DFT results

| formula | symmetry | case | method | result |
|---|---|---|---|---|
| Bi2SSe2 (001) | #62 | 11.2 Å film | HSE06 | mean NN distance 2.657 Å; geometric slab thickness excluding atomic radii 10.64 Å; shortest nearest-neighbor distance 2.543 Å |
| Cu5Al2Si (100) | #139 | 5.6 Å film | r2SCAN | mean NN distance 2.444 Å; geometric slab thickness excluding atomic radii 4.110 Å; shortest nearest-neighbor distance 2.354 Å |
| Ta5Nb4Pt | - | (110) film, about 9 Å thick ({110} on the underlying cubic axes), with Hf for the outermost Nb | PBEsol | mean NN distance 2.737 Å; distance between the outermost atomic planes 7.331 Å; distance from a substituted site to the nearest host atom in the film 2.794 Å |
| CuSn2 | Fm-3m | (111) surface, 18.5 Å film | r2SCAN | mean NN distance 2.761 Å; geometric slab thickness excluding atomic radii 16.66 Å; shortest nearest-neighbor distance 2.727 Å |